DFT results

Formula & Case & Method & Remark & Result \\
\hline
SiHI(ads) → SiH(ads) + I(ads) on Ni-terminated δ-Ni$_2$Si(100) (axes b < a < c) & - & rev-vdW-DF2 & not checked against measurements & reaction energy E$_{rxn}$, non-interacting separate adsorbates -0.40 eV \\
reaction of adsorbed SiCl with adsorbed H to give adsorbed HCl and adsorbed Si on the Si-terminated (10$\bar{1}$2) surface of TaSi$_2$ & - & r2SCAN+rVV10//rev-vdW-DF2 & not checked against measurements & reaction energy E$_{rxn}$, non-interacting separate adsorbates 1.56 eV \\
non-crystalline Si$_2$N$_2$O & reaction Si-N + HBr → Si-Br + H-N of one molecule with one Si-N bond, lowest obtained in a survey of bonds of the same type & PBE0-D3(BJ) on r2SCAN+rVV10 geometries & the same calculation in r2SCAN+rVV10 missed its lab check on reaction energies; a learned potential made the glass & energy of the product minus that of the free molecule plus the empty glass -1.22 eV \\
bond scission of adsorbed CH$_2$OH that gives HCHO* and H* on molybdenum (110) & - & r2SCAN+rVV10//rev-vdW-DF2 & not checked against measurements & reaction energy E$_{rxn}$, non-interacting separate adsorbates -1.35 eV \\
the reaction CO2* → CO* + O* on Co(0001) & - & rev-vdW-DF2 & not checked against measurements & reaction energy E$_{rxn}$, non-interacting separate adsorbates -1.20 eV \\
Ir(111) with 8.8 O/nm² on the terrace & etch step *IrO + *O → IrO2(g) (the Ir is an adatom, and takes O from the terrace), 1.02 nm² slab cell & RPBE//r2SCAN+rVV10 & not checked against measurements; a structure isn't fully relaxed & surface reaction energy before product desorption -1.14 eV \\
reaction TiI* + H* → Ti* + HI* on Si-terminated TiSi(210) (axes b < c < a) & - & r2SCAN+rVV10//rev-vdW-DF2 & this method puts whole depositions too far uphill & reaction energy E$_{rxn}$, non-interacting separate adsorbates 2.35 eV \\
reaction Cu(P(CH3)3)(acac)* → Cu(P(CH3)3)* + acac* on Cu(111) & acac: acetylacetonate & r2SCAN+rVV10//rev-vdW-DF2 & this method puts whole depositions too far uphill & reaction energy E$_{rxn}$, non-interacting separate adsorbates 0.28 eV \\
H-terminated Si(111) with one H per top-layer Si atom & etch step (*Si)2SiF2 + H2O2(g) → (*Si)SiF2(OH) + *Si(OH) (H2O2 breaking the Si-Si back bond; once the site has reacted with 1 HF), 1.15 nm² slab cell & r2SCAN+rVV10 & not checked against measurements & reaction energy referenced to the separated reactants -4.81 eV \\
amorphous Si$_3$N$_4$ with 4.3×10¹⁴ cm⁻² NH$_2$ and 4.3×10¹⁴ cm⁻² NH & reaction [C2H2N3]* + HfCp(NMe2)3 → NMe2* + [C2H2N3]Hf(C5H5)(NMe2)2 (HfCp(NMe2)3 = (cyclopentadienyl)tris(dimethylamido)hafnium) at a full inhibitor layer of 1,2,4-triazole (bound by triazole + NH2* → C2H2N3* + NH3; 3.4 per nm²), in-plane cell area 1.16 nm² & ωB97M-V//r2SCAN+rVV10 & not checked against measurements; its edge-sharing tetrahedra may be unusually reactive; one patch of a glass that a learned potential made; the slab has a lower form & E(adsorbed products) − E(separated reactants) -2.03 eV \\
reaction N(CH3)2* + NH3* → HN(CH3)2* + NH2* on N-terminated ε-TaN(10-11) & - & RPBE//rev-vdW-DF2 & not checked against measurements & reaction energy E$_{rxn}$, non-interacting separate adsorbates -0.29 eV \\
Si* + MoO$_2$Cl$_2$* → SiCl* + MoO$_2$Cl* on Si-terminated tetragonal MoSi$_2$(112) & - & rev-vdW-DF2 & this method puts whole depositions too far uphill; the surface itself rearranges & reaction energy E$_{rxn}$, non-interacting separate adsorbates -0.47 eV \\
elementary step CH$_2$* + O* → CH* + OH* on Pt(111) & - & optB88-vdW//rev-vdW-DF2 & not checked against measurements & reaction energy E$_{rxn}$, non-interacting separate adsorbates -0.54 eV \\
clean Ru(0001) surface & reaction Hf(NO3)4 → HfN4O12* (with its ring open) at a full inhibitor layer of butanethiol (bound by BuSH → C4H9S* + ½ H2; 5.7 per nm²), less one molecule per cell,, in-plane cell area 1.57 nm² & rev-vdW-DF2//r2SCAN+rVV10 & not checked against measurements; the inhibitors move aside, over an unknown barrier & E(adsorbed products) − E(separated reactants) -1.72 eV \\
clean W(110) surface & reaction HfCl4 → HfCl3* + Cl* at a full inhibitor layer of butyl(dimethylamino)dimethylsilane (bound by SiMe2(nBu)(NMe2) → SiC8H20N* + ½ H2; 2.0 per nm²), in-plane cell area 1.48 nm² & rev-vdW-DF2//r2SCAN+rVV10 & not checked against measurements; the inhibitors move aside, over an unknown barrier & E(adsorbed products) − E(separated reactants) -1.38 eV \\
the reaction MoOCl2* → MoOCl* + Cl* on Si-terminated Mo5Si3(110) & - & r2SCAN+rVV10//rev-vdW-DF2 & this method puts whole depositions too far uphill & reaction energy E$_{rxn}$, non-interacting separate adsorbates -0.09 eV \\